Computed values

At the r2SCAN level, a Ba_K center in KTO (KTaO3) (space group C2/c) (site fraction 1/8) shows a substitution energy of -1.14 eV.

According to r2SCAN, a Si_i (q = 0) center in Sr2Pt4Al3Si (space group C222) (cell size N_atoms = 30) has a density of states within about 0.4 eV of the Fermi level of 0.417 states/eV per atom.

According to AM05, a Pb_Ti (q = 0) center in Ba3Ti2PbO9 (space group P-3m1) (30-atom supercell, referenced to the pure elements) (remark: doubtful: it includes the strain energy of another functional's geometry) has a formation energy of 7.61 eV.

According to r2SCAN, a neutral S vacancy in AlSnS2 (space group R-3m) (28-atom cell) has a mean outward shift of the defect site's first shell of neighbours of 0.269 Å and a largest shift of a host atom of 0.269 Å.